DFT results

Q: What does evGW0@r²SCAN give for SnZnSe2 (P63mc)?
A: The calculated energy band gap is 1.18 eV.